DFT results

crystal	system	theory	remark	result
SiN* dissociation to N* + Si* over Si-terminated Mo3Si(110)	-	optB88-vdW//rev-vdW-DF2	the same calculation in rev-vdW-DF2 missed its lab check	E_a from the adsorbed reactant 0.83 eV
MoHBr3* → MoBr3* + H* on Mo(110)	-	RPBE//rev-vdW-DF2	the path may rise further; only an estimate, as no saddle converged; a reactant or product has no intact minimum; further bonds break past the saddle	E_a from the adsorbed reactant 0.03 eV
reaction H2* → 2 H* on Al-terminated θ-CuAl2(001) precovered with 9.6 Cl per nm²	periodic surface cell of 1.46 square nanometres	optB88-vdW//rev-vdW-DF2	the same calculation in rev-vdW-DF2 missed its lab check on clean surfaces' barriers; the surface itself rearranges; the layer has a lower arrangement that the search missed; the saddle has no imaginary mode on a rigid slab; may include a further rebuilding of the surface; DFT didn't follow the whole path	E_a from the adsorbed reactant 1.23 eV; E_TS − E(separately adsorbed products) 1.65 eV
reaction iPr-dad* → CH3CH(CH3)NCHCHNC(CH3)CH3* + H* on Ni/Si-terminated NiSi(111)	iPr-dad: 1,4-diisopropyl-1,4-diazabutadiene	optB88-vdW//rev-vdW-DF2	the same calculation in rev-vdW-DF2 missed its lab check; the surface itself rearranges	E_a from the adsorbed reactant 1.32 eV
the reaction SiHI2* → SiHI* + I* on Si-terminated MnP-type RhSi(011) (axes b < a < c)	-	r2SCAN+rVV10//rev-vdW-DF2	the same calculation in rev-vdW-DF2 missed its lab check	E_a from the adsorbed reactant 0.03 eV
Ir(CH2CHCH2)* → Ir(CH2CCH2)* + H* on Ir(211)	-	RPBE//rev-vdW-DF2	-	E_a from the adsorbed reactant 0.87 eV
elementary step SiH(CH3)3* → SiH(CH3)2* + CH3* on Ru(0001) at an Si precoverage of 11.8 nm⁻²	periodic surface cell of 1.02 square nanometres	rev-vdW-DF2	this method missed its lab check on clean surfaces' barriers; the surface itself rearranges; the layer rearranges into a lower form than its reference; the barrier may be too high, as the path starts above the reactants' lowest state; counts from the reactant's rearranged layer; the top may be too high, as its layer is in a higher form than the reactant's	E_a from the adsorbed reactant 1.35 eV
SiCl2I* → SiClI* + Cl* on the Si/Ti-terminated C54-TiSi2(131) surface (lattice parameters a < b < c)	-	rev-vdW-DF2	this method missed its lab check; the saddle is mainly another motion than the bond's breaking; further bonds break past the saddle	E_a from the adsorbed reactant 0.51 eV
the reaction cyclo[C(CCO)CCHCHCH]* → cyclo[C(C)CCHCHCH]* + CO* on Rh(211)	-	RPBE//rev-vdW-DF2	-	E_a from the adsorbed reactant 0.36 eV
reaction Al(N(CH3)2)(Cp)* → Al(Cp)* + N(CH3)2* on Al-terminated Al3Ti(110)	-	r2SCAN+rVV10//rev-vdW-DF2	the same calculation in rev-vdW-DF2 missed its lab check	E_a from the adsorbed reactant 0.96 eV
Co(CH2CHCH2)(CO)3(a) → Co(CO)3(a) + CH2CHCH2(a), CoAl(110), Al/Co termination	-	rev-vdW-DF2	this method missed its lab check; the program warned about an electronic state	E_a from the adsorbed reactant 0.51 eV; transition-state energy referenced to the vapour-phase reactant -0.10 eV
the reaction CHOH* → HCO* + H* on Si-terminated tetragonal MoSi2(112)	-	rev-vdW-DF2	this method missed its lab check; the surface itself rearranges	E_a from the adsorbed reactant 0.85 eV